Calculated properties

| formula | symmetry | theory | result |
|---|---|---|---|
| LaNi2Al9 | P6/mmm | r2SCAN | imaginary part of the interband dielectric function at 3 eV 16; imaginary part of the interband dielectric function at 5 eV 6.1 |
| Ba2Pt6GaAs | R-3m | r2SCAN | imaginary part of the interband dielectric function at 3 eV 13; imaginary part of the interband dielectric function at 5 eV 5.8 |
| Ca2Zn2Sn | Immm | r2SCAN | imaginary part of the interband dielectric function at 3 eV 9.3; imaginary part of the interband dielectric function at 5 eV 5.4 |
| BaSc2Sn2O | P4/mmm | r2SCAN | imaginary part of the interband dielectric function at 0.5 eV 11; imaginary part of the interband dielectric function at 0.75 eV 9.3; imaginary part of the interband dielectric function at 1 eV 12; imaginary part of the interband dielectric function at 1.25 eV 12; imaginary part of the interband dielectric function at 1.5 eV 11; imaginary part of the interband dielectric function at 2 eV 12 |